Crystal & Symmetry & System & Theory & Remark & Result \\
\hline
VPt8 & - & (110) thin film, approximately 12 Å thick, with Au on the outermost Pt sites & r2SCAN & - & electronic DOS in a window of about ±0.2 eV centered on the Fermi energy 0.710 states/eV per atom \\
RuIr5Ga4 & P4/mmm & - & r2SCAN & - & lattice parameter a 2.844 Å; unit-cell parameter c 17.20 Å; mass per unit volume 16.01 g cm⁻³; mean NN distance 2.638 Å; shortest interatomic contact 2.621 Å \\
Hf2PtS3Se3 & #8 & 2D sheet, 2 monolayers & HSE06+D3 & - & calculated minimum vertical band gap 1.562 eV \\
MnFe5Ge3 & P-31m & Co substituting for Mn (8-fold site), 1 in 4 & PBEsol & doubtful & lattice parameter a 6.900 Å; unit-cell parameter c 4.914 Å; mean distance between the dopant and its 8 nearest neighbours 2.478 Å; atomic volume change ΔΩ/Ω0 -0.076 % \\
Hf2WTiC4 & #160 & V_C^0 center (next to 3 Hf and 3 Ti), supercell size: 32 atoms, reference: pure elements & r²SCAN+SOC & - & defect formation energy 1.33 eV \\
RhTeBr & #160 & - & r²SCAN+rVV10 & - & incompressibility 34 GPa \\
KLi2SbSe4 & #121 & - & mBEEF & - & hole conductivity effective mass (directional harmonic mean) 3.270 m_0 \\
Ru3Co2Al5 & #10 & - & r2SCAN & - & formation enthalpy -0.66 eV/atom \\
NaLiMg4In2Se8 & #6 & - & HSE06 & - & strong optical absorption onset E_onset at 10 μm⁻¹ 3.533 eV; reflectivity at 589 nm 15.97 %; index of refraction at 589 nm 2.331; Im(ñ) at 589 nm 0.008; index of refraction at 193 nm 2.589; Im(ñ) at 193 nm 1.449 \\
Sc2Zr3Zn2 & #160 & Zr_Sc^0 center (6-fold site), calculated in a cell of 28 atoms & r2SCAN & - & mean outward NN displacement Δr around the defect 0.002 Å; maximum host-atom displacement 0.063 Å \\
Cd6Te5Se & #8 & - & Stillinger-Weber (force field) & - & GH 21.29 GPa; VRH Young's modulus 55.04 GPa; maximum zone-centre phonon frequency ω_max of the modelled cell 229.6 cm-1; ν (Hill average) 0.293; polycrystalline longitudinal sound velocity 3.521 km s⁻¹; transverse sound velocity vt of the polycrystalline aggregate 1.906 km s⁻¹ \\
TlGeSbBr6 & P312 & (11-20) surface, 3.6 Å film & HSE06 & doubtful: the cells may differ in a second way, such as a distortion that only some of them made, so their differences needn't come from the stated change & calculated band gap 2.99 eV \\